Computed values

amorphous InGaZnO4 (cooled at 270 K/ps), Zn atom (bonded to 4 O; 3.17 Å from the defect) at interstitial H (charge +1; as a hydroxyl; nearest metals In at 2.6 Å, In at 2.7 Å, In at 2.8 Å, Ga at 2.8 Å and Zn at 2.9 Å)
functional: HSE06 on r²SCAN geometries
remark: such values missed their lab check; a learned potential made the glass; includes a lasting rearrangement of the glass; the sign means little, as η is near 1
nuclear quadrupole coupling constant C_Q of ⁶⁷Zn: -19.1 MHz